First-principles data

Formula & Space group & System & Method & Remark & Result \\
\hline
bixbyite In$_2$O$_3$ & Ia$\bar{3}$ & Bi substituting for In (BiIn), In site with C2 symmetry, charge state +2, free-carrier scattering neglected, defect concentration 1 × 10²⁰ cm⁻³ & HSE06 (partly with r²SCAN force constants) + T-matrix and Boltzmann transport & the same calculation in r2SCAN missed its lab check on dopants that give free carriers & mean inverse phonon lifetime at 0.5 THz from the defect mass difference alone 0.010 ns⁻¹; mean inverse phonon lifetime at 1 THz from the defect mass difference alone 0.18 ns⁻¹; mean inverse phonon lifetime at 1.5 THz from the defect mass difference alone 1.2 ns⁻¹; mean inverse phonon lifetime at 2 THz from the defect mass difference alone 5.9 ns⁻¹; mean inverse phonon lifetime at 3 THz from the defect mass difference alone 35 ns⁻¹; mean inverse phonon lifetime at 4 THz from the defect mass difference alone 32 ns⁻¹ \\
baddeleyite-type HfO$_2$ & - & P substituting for O (PO), O site with CN = 3, charge q = +1, P off-site after optimization, akin to a close interstitial–vacancy pair, carrier scattering excluded, defect conc. 1E20/cm³ & HSE06 (partly with r²SCAN force constants) + T-matrix and Boltzmann transport & the same calculation in r2SCAN missed its lab check on dopants that give free carriers; the host's anharmonic force constants fit less well than usual & mean inverse phonon lifetime at 1.5 THz from the defect mass difference alone 0.0088 ns⁻¹; mean inverse phonon lifetime at 2 THz from the defect mass difference alone 0.028 ns⁻¹; mean inverse phonon lifetime at 3 THz from the defect mass difference alone 0.19 ns⁻¹; mean inverse phonon lifetime at 4 THz from the defect mass difference alone 1.9 ns⁻¹; mean inverse phonon lifetime at 6 THz from the defect mass difference alone 15 ns⁻¹; mean inverse phonon lifetime at 8 THz from the defect mass difference alone 25 ns⁻¹ \\
sapphire (Al$_2$O$_3$) & - & Hf substituting for Al (HfAl), net charge -1 per defect, number density 1 x 10^20/cm^3, scattering by free charge carriers excluded & PBEsol (partly with r²SCAN force constants) + T-matrix and Boltzmann transport & the same calculation in r2SCAN missed its lab check on dopants that give free carriers & mean inverse phonon lifetime at 2 THz from the defect mass difference alone 4.6 ns⁻¹; mean inverse phonon lifetime at 3 THz from the defect mass difference alone 77 ns⁻¹; mean inverse phonon lifetime at 4 THz from the defect mass difference alone 510 ns⁻¹; mean inverse phonon lifetime at 6 THz from the defect mass difference alone 78 ns⁻¹; mean inverse phonon lifetime at 8 THz from the defect mass difference alone 67 ns⁻¹; mean inverse phonon lifetime at 12 THz from the defect mass difference alone 39 ns⁻¹ \\
4H-SiC & P63mc & Er on Si's site, 4H polytype, quasi-cubic (k) Si site, charge +1, 2 unpaired electrons, no free-carrier scattering, 1e20 defects/cm³ & r²SCAN + T-matrix and Boltzmann transport & this method missed its lab check on dopants that give free carriers; leaves out scattering by the defect's spin or reorientation; rough, as its electronic state depends on the k-points; sensitive to a small gap between the defect's levels & mean inverse phonon lifetime at 2 THz from the defect mass difference alone 2.6 ns⁻¹; mean inverse phonon lifetime at 3 THz from the defect mass difference alone 27 ns⁻¹; mean inverse phonon lifetime at 4 THz from the defect mass difference alone 360 ns⁻¹; mean inverse phonon lifetime at 6 THz from the defect mass difference alone 160 ns⁻¹; mean inverse phonon lifetime at 8 THz from the defect mass difference alone 64 ns⁻¹; mean inverse phonon lifetime at 12 THz from the defect mass difference alone 66 ns⁻¹ \\
diamond cubic Si & Fd-3m & Br on Si's site, charge +2, 1 unpaired electron, no free-carrier scattering, 1e20 defects/cm³ & PBEsol (partly with r²SCAN force constants) + T-matrix and Boltzmann transport & the same calculation in r2SCAN missed its lab check on dopants that give free carriers; leaves out scattering by the defect's spin or reorientation; from a small supercell, whose images affect the defect strongly & mean inverse phonon lifetime at 1 THz from the defect mass difference alone 0.12 ns⁻¹; mean inverse phonon lifetime at 1.5 THz from the defect mass difference alone 0.80 ns⁻¹; mean inverse phonon lifetime at 2 THz from the defect mass difference alone 4.0 ns⁻¹; mean inverse phonon lifetime at 3 THz from the defect mass difference alone 110 ns⁻¹; mean inverse phonon lifetime at 4 THz from the defect mass difference alone 53 ns⁻¹; mean inverse phonon lifetime at 6 THz from the defect mass difference alone 37 ns⁻¹ \\
ZnTe & - & P substituting for Te (PTe), net charge -1 per defect, number density 1 x 10^20/cm^3, scattering by free charge carriers excluded & r²SCAN + T-matrix and Boltzmann transport & this method missed its lab check on dopants that give free carriers & mean inverse phonon lifetime at 0.5 THz from the defect mass difference alone 0.048 ns⁻¹; mean inverse phonon lifetime at 1 THz from the defect mass difference alone 0.87 ns⁻¹; mean inverse phonon lifetime at 1.5 THz from the defect mass difference alone 6.8 ns⁻¹; mean inverse phonon lifetime at 2 THz from the defect mass difference alone 25 ns⁻¹ \\
ZnInGaO$_4$ & R3m & Mg substituting for Ga (MgGa), ordered model, q = -1, n$_{def}$ = 1×10²⁰ cm⁻³, without phonon-carrier scattering & HSE06 (partly with r²SCAN force constants) + T-matrix and Boltzmann transport & the same calculation in r2SCAN missed its lab check on dopants that give free carriers; the real, disordered material conducts heat much less well & mean inverse phonon lifetime at 1.5 THz from the defect mass difference alone 0.20 ns⁻¹; mean inverse phonon lifetime at 4 THz from the defect mass difference alone 2.7 ns⁻¹ \\
ZnO & - & Cr substituting for Zn (CrZn), q = +1, S = 3/2, without phonon–carrier scattering, n$_{def}$ = 1×10²⁰ cm⁻³ & HSE06 (partly with r²SCAN force constants) + T-matrix and Boltzmann transport & the same calculation in r2SCAN missed its lab check on dopants that give free carriers; leaves out scattering by the defect's spin or reorientation; the longest shear waves are probably too slow & mean inverse phonon lifetime at 0.5 THz from the defect mass difference alone 0.00045 ns⁻¹; mean inverse phonon lifetime at 1 THz from the defect mass difference alone 0.0068 ns⁻¹ \\